Calculations on neutral Sc(i) in Sc3Y5 (space group #99) (supercell of 32 atoms) with r²SCAN yield a D(E) averaged from about 0.4 eV below to about 0.4 eV above EF of 1.589 states/eV per atom.
With HSE06, we obtain for neutral V(Ir) in Ir3Ca2Si (space group #166) (supercell of 24 atoms) a D(E) averaged from about 0.4 eV below to about 0.4 eV above EF of 0.364 states/eV per atom.
With HSE12s, we obtain for a neutral Si vacancy in Pt2GaSi (space group P21/m) (32-atom cell) a D(E) averaged from about 0.4 eV below to about 0.4 eV above EF of 0.241 states/eV per atom.
Calculations on SnAlGa5 (space group #123) with vdW-DF2 yield a D(E) averaged from about 0.4 eV below to about 0.4 eV above EF of 0.413 states/eV per atom.